Computed values

clean Rh(111), surface Rh atom (bonded to 9 Rh, and to C of the adsorbate; level with the adsorbate-free surface's top heavy atom; one of 3 alike) beside the adsorbed product of the step Pt(MeCp)Me3 → Pt(MeCp)Me2* + Me*, θ = 1.01 nm⁻² | RPBE ΔSCF on r2SCAN+rVV10 geometries (remark: its lab check passed, but had no case like this; the product may have lower forms) | core-level Rh 3d5/2 binding energy (from the Fermi level, calibrated to one measured line): 306.93 eV | core-level Rh 3d5/2 binding-energy shift (relative to the substrate's own line): -0.29 eV